OH-terminated amorphous SiO₂ (4.1 OH nm⁻²), bis(2,4-dimethylpentadienyl)ruthenium adsorbed on a full inhibitor layer of bis(dimethylamino)dimethylsilane (bound by SiMe2(NMe2)2 + H* → SiC4H12N* + C2H7N; 2.1 per nm²), less one molecule per cell,, simulation cell cross-section 1.45 nm²; transition-state theory on ωB97M-V//r2SCAN+rVV10 (remark: not checked against measurements; one patch of a glass that a learned potential made; the reference layer relaxed to a lower form; the slab has a lower form; with estimated vibrations); Arrhenius activation energy of molecular desorption at 250 °C: 0.77 eV; log10[k_des,mol (s⁻¹)] at 150 °C: 9.8; log10[k_des,mol (s⁻¹)] at 250 °C: 11.5; log10[k_des,mol (s⁻¹)] at 350 °C: 12.7
bare W(110), HfCl4 adsorbed on a full inhibitor layer of pentanenitrile (bound by BuCN → C5H8N* + ½ H2; 2.7 per nm²), less one molecule per cell,, 1.48 nm² cell; transition-state theory on r2SCAN+rVV10 (remark: not checked against measurements; with estimated vibrations); Arrhenius activation energy of molecular desorption at 250 °C: 2.42 eV; log10 of the desorption prefactor of the molecularly adsorbed species in s⁻¹ at 250 °C: 18.3; log10[k_des,mol (s⁻¹)] at 150 °C: -10.6; log10[k_des,mol (s⁻¹)] at 250 °C: -5.0; log10[k_des,mol (s⁻¹)] at 350 °C: -1.3
bare (110) face of molybdenum, MoCl5 adsorbed on a full inhibitor layer of diethyl disulfide (bound by Et2S2 → 2 C2H5S*; 2.6 per nm²), simulation cell cross-section 1.54 nm²; transition-state theory on optB88-vdW//r2SCAN+rVV10 (remark: not checked against measurements; the adsorbed precursor is ionized, so this holds only at about one per cell; with estimated vibrations); Arrhenius activation energy of molecular desorption at 400 °C: 2.11 eV; log10[k_des,mol (s⁻¹)] at 250 °C: -3.5; log10[k_des,mol (s⁻¹)] at 400 °C: 1.0; log10[k_des,mol (s⁻¹)] at 550 °C: 3.9
β-Si₃N₄(0001) surface with OH and NH densities of 6.0 and 6.0 nm⁻², respectively, tricarbonyl(trimethylenemethane)ruthenium adsorbed on a full inhibitor layer of bis(dimethylamino)dimethylsilane (bound by SiMe2(NMe2)2 + H* → SiC4H12N* + C2H7N; 2.0 per nm²), less one molecule per cell,, simulation cell cross-section 1.50 nm²; transition-state theory on ωB97M-V//r2SCAN+rVV10 (remark: not checked against measurements; the slab has a lower form; with estimated vibrations); Arrhenius activation energy of molecular desorption at 250 °C: 0.66 eV; log10[k_des,mol (s⁻¹)] at 150 °C: 9.7; log10[k_des,mol (s⁻¹)] at 250 °C: 11.2; log10[k_des,mol (s⁻¹)] at 350 °C: 12.2
bare (111) face of copper, benzoic acid adsorbed, simulation cell cross-section 0.88 nm²; transition-state theory on r2SCAN+rVV10; Arrhenius activation energy of molecular desorption at 250 °C: 0.92 eV; log10 of the desorption prefactor of the molecularly adsorbed species in s⁻¹ at 250 °C: 17.0; log10[k_des,mol (s⁻¹)] at 150 °C: 6.1; log10[k_des,mol (s⁻¹)] at 250 °C: 8.2; log10[k_des,mol (s⁻¹)] at 350 °C: 9.6; log10[k_des,mol (s⁻¹)] at 450 °C: 10.6
OH-terminated amorphous HfO₂ (6.7 OH nm⁻²), HfI4 adsorbed on a full inhibitor layer of ethanol (bound by EtOH + OH* → C2H5O* + H2O; 5.9 per nm²), simulation cell cross-section 1.19 nm²; transition-state theory on ωB97M-V//r2SCAN+rVV10 (remark: not checked against measurements; one patch of a glass that a learned potential made; with estimated vibrations); Arrhenius activation energy of molecular desorption at 250 °C: 0.76 eV; log10[k_des,mol (s⁻¹)] at 150 °C: 8.7; log10[k_des,mol (s⁻¹)] at 250 °C: 10.5; log10[k_des,mol (s⁻¹)] at 350 °C: 11.6
OH-terminated amorphous Al₂O₃ (7.2 OH nm⁻²), bis(ethylbenzene)molybdenum adsorbed on a full inhibitor layer of acetylacetone (enol) (bound by Hacac + OH* → C5H7O2* + H2O; 3.6 per nm²), simulation cell cross-section 1.11 nm²; transition-state theory on optB88-vdW//r2SCAN+rVV10 (remark: not checked against measurements; crowded by its periodic images; one patch of a glass that a learned potential made; the slab has a lower form; with estimated vibrations); Arrhenius activation energy of molecular desorption at 250 °C: 1.03 eV; log10[k_des,mol (s⁻¹)] at 150 °C: 6.2; log10[k_des,mol (s⁻¹)] at 250 °C: 8.5; log10[k_des,mol (s⁻¹)] at 350 °C: 10.1
amorphous MoO₃ with 4.1 OH/nm² (model of the native oxide on Mo), tricarbonyl(trimethylenemethane)ruthenium adsorbed on a full inhibitor layer of acetic acid (bound by AcOH + OH* → C2H3O2* + H2O; 4.1 per nm²), simulation cell cross-section 1.46 nm²; transition-state theory on HSE06-D3(BJ)//r2SCAN+rVV10 (remark: not checked against measurements; a structure isn't fully relaxed; one patch of a glass that a learned potential made; the reference layer relaxed to a lower form; with estimated vibrations); Arrhenius activation energy of molecular desorption at 250 °C: 0.47 eV; log10[k_des,mol (s⁻¹)] at 150 °C: 11.9; log10[k_des,mol (s⁻¹)] at 250 °C: 13.0
wurtzite CoO(0001) with 5.7 bridging OH per nm² (a model of native cobalt oxide), MoCl5 adsorbed on a full inhibitor layer of acetic acid (bound by AcOH + OH* → C2H3O2* + H2O; 5.7 per nm²), simulation cell cross-section 1.40 nm²; transition-state theory on r2SCAN+rVV10 (remark: not checked against measurements; its electronic state is in doubt; the adsorbed precursor is ionized, so this holds only at about one per cell; with estimated vibrations); Arrhenius activation energy of molecular desorption at 400 °C: 0.81 eV; log10 of the desorption prefactor of the molecularly adsorbed species in s⁻¹ at 400 °C: 16.5; log10[k_des,mol (s⁻¹)] at 250 °C: 8.7; log10[k_des,mol (s⁻¹)] at 400 °C: 10.5; log10[k_des,mol (s⁻¹)] at 550 °C: 11.6
bare (0001) face of ruthenium, tetrakis(dimethylamido)titanium adsorbed on a full inhibitor layer of aniline (bound by aniline → C6H6N* + ½ H2; 1.9 per nm²), less one molecule per cell,, simulation cell cross-section 1.57 nm²; transition-state theory on optB88-vdW//r2SCAN+rVV10 (remark: not checked against measurements; with estimated vibrations); Arrhenius activation energy of molecular desorption at 250 °C: 2.21 eV; log10[k_des,mol (s⁻¹)] at 150 °C: -2.6; log10[k_des,mol (s⁻¹)] at 250 °C: 2.5; log10[k_des,mol (s⁻¹)] at 350 °C: 5.9
hydroxylated monoclinic ZrO2(-111), with 4.5 bridging OH per nm², tricarbonyl(trimethylenemethane)ruthenium adsorbed on a full inhibitor layer of aniline (bound by aniline + OH* → C6H6N* + H2O; 2.3 per nm²), 1.33 nm² cell; transition-state theory on r2SCAN+rVV10 (remark: not checked against measurements; with estimated vibrations); Arrhenius activation energy of molecular desorption at 250 °C: 0.85 eV; log10 of the desorption prefactor of the molecularly adsorbed species in s⁻¹ at 250 °C: 17.4; log10[k_des,mol (s⁻¹)] at 150 °C: 7.3; log10[k_des,mol (s⁻¹)] at 250 °C: 9.2; log10[k_des,mol (s⁻¹)] at 350 °C: 10.5
Cu₂O(100) surface bearing 5.6 bridging OH groups per nm², representing the native oxide of copper, MoCl5 adsorbed on a full inhibitor layer of bis(dimethylamino)dimethylsilane (bound by SiMe2(NMe2)2 + H* → SiC4H12N* + C2H7N; 1.4 per nm²), less one molecule per cell,, simulation cell cross-section 1.43 nm²; transition-state theory on r2SCAN+rVV10 (remark: not checked against measurements; with estimated vibrations); Arrhenius activation energy of molecular desorption at 400 °C: 2.96 eV; log10 of the desorption prefactor of the molecularly adsorbed species in s⁻¹ at 400 °C: 16.9; log10[k_des,mol (s⁻¹)] at 250 °C: -11.6; log10[k_des,mol (s⁻¹)] at 400 °C: -5.3; log10[k_des,mol (s⁻¹)] at 550 °C: -1.2
bare TiN(100) surface, RuO4 adsorbed on a full inhibitor layer of trichloro(propyl)silane (bound by Si(nPr)Cl3 → SiC3H7Cl2* + Cl*; 1.7 per nm²), simulation cell cross-section 1.78 nm²; transition-state theory on r2SCAN+rVV10 (remark: not checked against measurements; its electronic state is in doubt; with estimated vibrations); Arrhenius activation energy of molecular desorption at 250 °C: 6.25 eV; log10 of the desorption prefactor of the molecularly adsorbed species in s⁻¹ at 250 °C: 17.8; log10[k_des,mol (s⁻¹)] at 150 °C: -56.6; log10[k_des,mol (s⁻¹)] at 250 °C: -42.4; log10[k_des,mol (s⁻¹)] at 350 °C: -32.8